DFT-LDA predicts that a neutral Te interstitial in WMo3S7Te in Pm (24-atom cell, from the pure elements) (remark: doubtful: it includes the strain energy of another functional's geometry) has a formation energy E_f of 2.4 eV.
DFT (PBEsol) gives a neutral Hf-on-Ti antisite defect (Hf_Ti) in trigonal MoTi₂HfN₄ in P3̄m1, trigonal (simulation box of 32 atoms) an average DOS within approximately ±0.4 eV of the Fermi level of 0.476 states/eV per atom.